Computed values

capture of a free electron by vapor-phase TaO(OH)2 with dissociation to TaO(OH)⁻ + OH | r2SCAN-D4//ωB97X-D3(BJ) (remark: not checked against measurements) | thermodynamic threshold energy at 0 K: 4.45 eV
gas-phase ion-pair formation e⁻ + Rh(EtCp)(C2H4)2 → Rh(EtCp)(C2H4)⁻ + C2H4⁺ + e⁻ | ωB97M-V//ωB97X-D3(BJ) (remark: not checked against measurements) | thermodynamic threshold energy at 0 K: 10.80 eV
gas-phase dissociative electron attachment e⁻ + GeMe3(NCO) → GeMe2(NCO) + CH3⁻ | PBE0-D3(BJ)//ωB97X-D3(BJ) (remark: not checked against measurements) | thermodynamic threshold energy at 0 K: 3.40 eV
the gas-phase dissociative ionization e⁻ + GeEt3Cl → GeEt2Cl + C2H5⁺ + 2 e⁻ | PBE0-D3(BJ)//ωB97X-D3(BJ) (remark: not checked against measurements) | thermodynamic threshold energy at 0 K: 11.28 eV
capture of a free electron by vapor-phase CHF2CF2CH2F with dissociation to CHF2CF2⁻ + CH2F, parent molecule: 1,1,2,2,3-pentafluoropropane | ωB97M-V//ωB97X-D3(BJ) (remark: not checked against measurements) | thermodynamic threshold energy at 0 K: 2.40 eV
gas-phase dissociative electron attachment e⁻ + HfCp2F2 → HfCp2F + F⁻ | B2GP-PLYP-D3(BJ)//ωB97X-D3(BJ) (remark: not checked against measurements) | thermodynamic threshold energy at 0 K: 2.92 eV
dissociative ionization of gaseous SiCl3(NH3) into SiCl2(NH3) + Cl⁺ + 2 e⁻ by electron impact | B2GP-PLYP-D3(BJ)//ωB97X-D3(BJ) (remark: not checked against measurements) | thermodynamic threshold energy at 0 K: 15.15 eV
gas-phase dissociative electron attachment e⁻ + GeCl2(NMe3) → GeCl2⁻ + NMe3 | B2GP-PLYP-D3(BJ)//ωB97X-D3(BJ) (remark: not checked against measurements) | thermodynamic threshold energy at 0 K: -0.18 eV
Si(NH2)⁺ + NH2⁻ channel in the electron-impact ion-pair dissociation of gas-phase Si(NH2)2 | B2GP-PLYP-D3(BJ)//ωB97X-D3(BJ) (remark: not checked against measurements) | thermodynamic threshold energy at 0 K: 10.36 eV
electron-impact ion-pair formation of C⁺ and F⁻ from gas-phase CF | CCSD(T)//ωB97X-D3(BJ) (remark: not checked against measurements) | thermodynamic threshold energy at 0 K: 13.46 eV
gas-phase dissociative ionization e⁻ + nBuSH → nBu⁺ (rearranged) + SH + 2 e⁻, parent molecule: 1-butanethiol | B2GP-PLYP-D3(BJ)//ωB97X-D3(BJ) (remark: not checked against measurements) | thermodynamic threshold energy at 0 K: 10.09 eV
gas-phase dissociative ionization e⁻ + TaCl4(SMe) → TaCl4 + SMe⁺ + 2 e⁻ | r2SCAN-D4//ωB97X-D3(BJ) (remark: not checked against measurements) | thermodynamic threshold energy at 0 K: 11.88 eV
formation of the IrHCl⁺/H⁻ ion pair in electron collisions with free IrH2Cl molecules | ωB97M-V//ωB97X-D3(BJ) (remark: not checked against measurements) | thermodynamic threshold energy at 0 K: 11.33 eV
the gas-phase ion-pair formation e⁻ + SiCl2(NH2) → SiCl(NH2)⁺ + Cl⁻ + e⁻ | ωB97M-V//ωB97X-D3(BJ) (remark: not checked against measurements) | thermodynamic threshold energy at 0 K: 8.01 eV
gas-phase dissociative ionization e⁻ + HNEtMe → C2H5 + NHMe⁺ (rearranged) + 2 e⁻, parent molecule: ethylmethylamine | ωB97M-V//ωB97X-D3(BJ) | thermodynamic threshold energy at 0 K: 9.38 eV
gas-phase dissociative electron attachment e⁻ + Mo(allyl)2 → Mo(allyl)⁻ + allyl | r2SCAN-D4//ωB97X-D3(BJ) (remark: not checked against measurements; a ground state's spin is unsure) | thermodynamic threshold energy at 0 K: 2.37 eV